Simulation summary

compound & symmetry & theory & magnetic moment [μB per atom] \\
\hline
LaRhGe & Pnma & LDA & 0.0 \\
Ce₄N₄Te₃ & Amm2 & r²SCAN & 0.0 \\